Simulation summary

PBE run on CoNiO4, two-dimensional (2D) nanosheet, -1% uniaxial strain along the shortest lattice vector finished: work function φ = 7.7 eV
PBE run on AlVSe4, two-dimensional (2D) nanosheet finished: work function φ = 5.5 eV
WC run on CrSbS3, two-dimensional (2D) nanosheet, in-plane strain: +2.4%, biaxial (remark: doubtful) finished: work function φ = 4.9 eV
PBEsol run on NbTe2, sheet finished: work function φ = 4.7 eV
PBE run on V2ZrTiS8, sheet finished: work function φ = 5.8 eV
LDA run on TiSSe, sheet, -1.2% biaxial strain in its plane (remark: doubtful) finished: work function φ = 5.6 eV
PBEsol run on SnSiSSe3, two-dimensional (2D) nanosheet, in the SnGeSSe3 lattice (remark: doubtful) finished: work function φ = 5.7 eV
SCAN run on HfNbSe4, sheet finished: work function φ = 5.1 eV
MS2 run on CoTe2, two-dimensional (2D) nanosheet finished: work function φ = 5.4 eV
r2SCAN run on TaTe2, two-dimensional (2D) nanosheet finished: work function φ = 5.0 eV
HSE06 run on InSbSe2Te, two-dimensional (2D) nanosheet finished: work function φ = 5.6 eV
PBE run on Ti2Sn2SSe7, two-dimensional (2D) nanosheet, in the Zr2Sn2SSe7 lattice (remark: doubtful) finished: work function φ = 5.8 eV
PBE run on ReMoSe4, two-dimensional (2D) nanosheet finished: work function φ = 4.3 eV
PBE run on NbWTe4, two-dimensional (2D) nanosheet, in-plane strain: +3%, biaxial finished: work function φ = 5.0 eV
HSE06 run on SnTiS2Se2, two-dimensional (2D) nanosheet (remark: doubtful: this k-mesh is coarse for a metal) finished: work function φ = 6.2 eV
PBEsol run on PdTaNbS6, two-dimensional (2D) nanosheet finished: work function φ = 5.6 eV
PBE run on Ga2SeTe2, sheet (remark: doubtful) finished: work function φ = 5.4 eV
AM05 run on NbSSe, sheet (remark: doubtful) finished: work function φ = 5.7 eV
r2SCAN run on CrAsSe4, sheet finished: work function φ = 5.8 eV
WC run on TaNbS2Se2, two-dimensional (2D) nanosheet finished: work function φ = 5.0 eV
PBE run on Fe2SbCl, two-dimensional (2D) nanosheet (remark: doubtful) finished: work function φ = 4.9 eV
PBE run on Ni2SeTe, two-dimensional (2D) nanosheet, +1.2% uniaxial strain along the shortest lattice vector (remark: doubtful) finished: work function φ = 4.9 eV
PBEsol run on HfTiS2Se2, two-dimensional (2D) nanosheet, +0.5% uniaxial strain along the shortest lattice vector (remark: doubtful) finished: work function φ = 5.4 eV
LDA run on TaInPI, two-dimensional (2D) nanosheet (remark: doubtful) finished: work function φ = 3.5 eV